We ran HSE06 on Hg1 Mg1 S2 in P-4m2 and found that its theoretical lowest direct bandgap is 2.13 eV.

When Pd6Se in Pnma is calculated with r2SCAN+rVV10, from the optical spectrum, the intraband plasma energy ħω_p is 2.58 eV.